Q: What does LDA give for MgTi5 (P-6m2) (10 GPa)?
A: The volume is 15.6 Å³/atom.

Task: estimate the PBEsol result for ordered CuBS0.5TeSe0.5 (C2).
Answer: lowest q = 0 optical phonon frequency ν_opt (minus sign if imaginary) 54.41 cm⁻¹

Q: What does PET-MAD-S 1.6 (machine-learned potential) give for Cl2GaI3Na4 (Cm)?
A: The Voigt–Reuss–Hill shear modulus is 10.27 GPa, the E_Hill is 26.06 GPa, the highest Γ-point phonon frequency of the simulation cell is 174.2 cm⁻¹, the mixing energy relative to Na4GaI5 and Na4GaCl5 in the C2/m structure is 24.05 meV atom⁻¹, the Poisson's ratio νH in the Hill approximation is 0.269 and the longitudinal sound velocity vl (polycrystalline) is 3.068 km s⁻¹.

Task: estimate the PBEsol result for PbPtO4 (P2/m).
Answer: lowest q = 0 optical phonon frequency ν_opt (minus sign if imaginary) 121.7 cm⁻¹

Q: What does PET-OMat-S+D3(BJ) (machine-learned potential) give for Ac2H4S (R-3m) (remark: without LO-TO splitting)?
A: The highest Γ-point phonon frequency is 1177 cm⁻¹.

Q: What does PBEsol give for CuMgSc (Cmcm) (remark: without LO-TO splitting)?
A: The highest Γ-point phonon frequency is 344 cm⁻¹.

Task: estimate the PET-MAD-S 1.6 (machine-learned potential) result for Zn4SnGeO8 (F-43m).
Answer: Voigt–Reuss–Hill shear modulus 57.88 GPa, E_Hill 156.2 GPa, stiffness matrix element C11 222.6 GPa, stiffness matrix element C12 148.1 GPa, stiffness matrix element C44 77.85 GPa and Poisson's ratio νH in the Hill approximation 0.349

Task: estimate the PET-OMat-S (machine-learned potential) result for CTa2Zr (Cmmm) (under biaxial strain of +2% in the (001) plane, other dimensions fixed).
Answer: ΔE vs. the undeformed cell 18.66 meV atom⁻¹ and mean in-plane stress (negative in compression) 8.684 GPa

Q: What does r2SCAN give for Ca6S8Sn (Fm-3m) (remark: without LO-TO splitting)?
A: The highest Γ-point phonon frequency is 286 cm⁻¹.

Task: estimate the PBEsol result for AuNPtSr2 (P4/mmm).
Answer: resistivity–mean free path product in the basal plane 25.41 10⁻¹⁶ Ω m², out-of-plane (c-axis) ρλ product 9.808 10⁻¹⁶ Ω m², Poisson's ratio νH in the Hill approximation 0.287, longitudinal sound velocity vl (polycrystalline) 3.771 km s⁻¹, vt (polycrystal) 2.061 km s⁻¹ and θD from the mean sound velocity 245.6 K

Task: estimate the SevenNet-0 (machine-learned potential) result for AlCuSTe (Cc).
Answer: volume 23.0 Å³/atom

Q: What does HSE06 give for Te (P3121)?
A: The calculated band gap is 1.01 eV.
When Te (P3121) is measured, the band gap is 0.34 eV (hexagonal).

Q: What does rMS-RPBEl give for HfO6WZr (P312)?
A: The formation energy per atom is -2.44 eV/atom.

Task: estimate the r2SCAN result for Au2Hf3Nb3 (R32).
Answer: density of states N(E) averaged over approximately EF ± 0.4 eV 0.644 states/eV per atom, highest Γ-point phonon frequency of the simulation cell 271.4 cm⁻¹ and mixing energy relative to Nb3Au and Hf3Au in the Pm-3n structure -55.29 meV atom⁻¹

Q: What does AM05 give for Mo2NiW (I4/mmm)?
A: The density of states N(E) averaged over approximately EF ± 0.2 eV is 0.872 states/eV per atom and the mean Fermi speed is 4.041 10⁵ m/s.

Q: What does v2-sregTM give for ordered Sr0.5Ba0.5Se0.5Te0.5 (R3m)?
A: The electron band mass is 0.40 m_0.